First-principles data

1. reactant complex of the gas-phase oxidative addition WCp2 + SiH2Cl2 → W(SiH2Cl)Cp2Cl, spin triplet: ωB97X-D3(BJ) net spin population on the first reactant fragment 1.78